DFT results

BiScTe3 (space group R3m) | r2SCAN+rVV10 | layer strain when freed: 0.2 % | layer spacing in the crystal: 10.32 Å | shortest contact between layers: 3.93 Å
Co2RhTa4Se12 (space group C2/m) | r2SCAN+rVV10 | layer strain when freed: -0.2 % | layer spacing in the crystal: 6.60 Å | shortest contact between layers: 3.53 Å
ZnNiTe (space group R3m) | r2SCAN+rVV10 | layer strain when freed: 0.0 % | layer spacing in the crystal: 8.16 Å | shortest contact between layers: 3.92 Å
SrAl (space group R-3m) | r2SCAN+rVV10 | layer strain when freed: 0.6 % | layer spacing in the crystal: 8.40 Å | shortest contact between layers: 4.64 Å
Gd2CCl2 (space group P-3m1) | r2SCAN+rVV10 | layer strain when freed: 0.0 % | layer spacing in the crystal: 9.21 Å | shortest contact between layers: 3.68 Å
Ba8RhPt3 (space group R-3m) | r2SCAN+rVV10 | layer strain when freed: 0.0 % | layer spacing in the crystal: 7.30 Å | shortest contact between layers: 4.76 Å
Ni5SiSe2 (space group I4/mmm) | r2SCAN+rVV10 | layer strain when freed: 0.0 % | layer spacing in the crystal: 8.91 Å | shortest contact between layers: 3.59 Å
La2TeI2 (space group R-3m) | r2SCAN+rVV10 | layer strain when freed: 0.0 % | layer spacing in the crystal: 10.91 Å | shortest contact between layers: 4.22 Å
Ni2SbSe2 (space group P63/mmc) | r2SCAN+rVV10 | layer strain when freed: -0.8 % | layer spacing in the crystal: 7.48 Å | shortest contact between layers: 3.41 Å
MgGa2H2F6 (space group P-3m1) | r2SCAN+rVV10 | layer strain when freed: -0.4 % | layer spacing in the crystal: 5.75 Å | shortest contact between layers: 3.02 Å
PdTeSe (space group P3m1) | r2SCAN+rVV10 | layer strain when freed: -2.3 % | layer spacing in the crystal: 4.98 Å | shortest contact between layers: 3.23 Å
Ni5GeSe2 (space group I4/mmm) | r2SCAN+rVV10 | layer strain when freed: 0.0 % | layer spacing in the crystal: 8.96 Å | shortest contact between layers: 3.60 Å
GdBiO2Br2 (space group P4mm) | r2SCAN+rVV10 | layer strain when freed: -0.6 % | layer spacing in the crystal: 8.02 Å | shortest contact between layers: 3.72 Å
Sn5Te6 (space group R-3m) | r2SCAN+rVV10 | layer strain when freed: -0.3 % | layer spacing in the crystal: 21.45 Å | shortest contact between layers: 3.88 Å
AlTa2Te4 (space group P21/c) | r2SCAN+rVV10 | layer strain when freed: 0.0 % | layer spacing in the crystal: 7.07 Å | shortest contact between layers: 3.92 Å
CaC12 (space group P6/mmm) | r2SCAN+rVV10 | layer strain when freed: 0.0 % | layer spacing in the crystal: 7.74 Å | shortest contact between layers: 3.21 Å